First-principles data

Hf2Ta2C3 (C2/m), (101) surface / r²SCAN / WF: 3.8 eV
TaTe$_{5}$ (Cmcm, No. 63), (010) surface plane / r2SCAN+rVV10 / WF: 4.2 eV
ScHf$_{3}$ (Cmcm, No. 63), (010) surface plane / r²SCAN / WF: 3.6 eV
MgCuSn (F$\bar{4}$3m, No. 216), (100) surface plane / r²SCAN / WF: 4.1 eV
antiperovskite tetrairon nitride, (310) surface plane / r²SCAN / WF: 4.1 eV
Cs3In2Sb2 (Immm), (110) surface / r2SCAN+rVV10 / WF: 2.5 eV
SrAgIn$_{4}$ (Cmcm, No. 63), (150) surface plane / r²SCAN / WF: 3.7 eV
LiYPdGe$_{2}$ (I$\bar{4}$m2, No. 119), (110) surface plane / r²SCAN / WF: 3.5 eV
Ba$_{3}$Ir (Pnma, No. 62), (121) surface plane / r²SCAN / WF: 2.3 eV
Cd$_{11}$In (I4$_{1}$/amd, No. 141), (001) surface plane / r²SCAN / WF: 4.1 eV
tetragonal molybdenum monoboride, (001) surface plane / PBEsol / WF: 4.7 eV
Tb$_{2}$Co$_{3}$Ge$_{5}$ (Ibam, No. 72), (101) surface plane / r²SCAN / WF: 4.1 eV
chromium arsenide (P6$_{3}$/mmc, No. 194), (20$\bar{2}$1) surface plane / r²SCAN / WF: 4.8 eV
Sc4SiS2 (Cmcm), (011) surface / r²SCAN / WF: 2.7 eV
YScO2 (R-3m), (01-12) surface / r²SCAN / WF: 2.3 eV
Sc$_{5}$Al$_{3}$ (C2/m, No. 12), (11$\bar{1}$) surface plane / r²SCAN / WF: 3.2 eV
Na$_{3}$HgBi (P2$_{1}$/m, No. 11), (101) surface plane / r2SCAN+rVV10 / WF: 2.4 eV
C40 niobium digermanide, (11$\bar{2}$1) surface plane / r²SCAN / WF: 4.3 eV
Fe$_{8}$Al$_{2}$Si (C2/m, No. 12), (10$\bar{1}$) surface plane / r²SCAN / WF: 4.2 eV
Mn$_{3}$Co$_{4}$Si (R$\bar{3}$m, No. 166), (11$\bar{2}$0) surface plane / r²SCAN / WF: 4.5 eV
HoMn$_{6}$Sn$_{6}$ (P6/mmm, No. 191), (10$\bar{1}$1) surface plane / r²SCAN / WF: 4.4 eV
AcHg2O (P21/m), (013) surface / r²SCAN / WF: 2.9 eV
DyTaN2 (Pnma), (012) surface / r²SCAN / WF: 2.8 eV
AuTl$_{8}$ (I4/mmm, No. 139), (301) surface plane / PBEsol / WF: 3.7 eV